Calculated properties

Q: What does r2SCAN give for monoclinic CdMg$_3$S$_2$Te$_2$ (space group Pm) ((001) biaxial strain, ε = +1.5%)?
A: The static dielectric constant is 8.2.

Q: What does mBEEF give for Ir4P4TeSe3 (space group R3)?
A: The computed band gap is 1.57 eV.

Task: estimate the PBEsol result for trigonal InAl$_2$NAs$_2$ (space group P3m1).
Answer: elastic constant C44 31.40 GPa, Poisson's ratio (Hill average) 0.303, Vickers hardness (empirical estimate) 5.651 GPa, longitudinal speed of sound in a polycrystal 5.377 km/s, transverse speed of sound in a polycrystal 2.859 km/s and elastic Debye temperature 349.8 K

Task: estimate the PBEsol result for CaLa2Al2 (space group Cmmm).
Answer: resistivity at 300 K 96.6 μΩ cm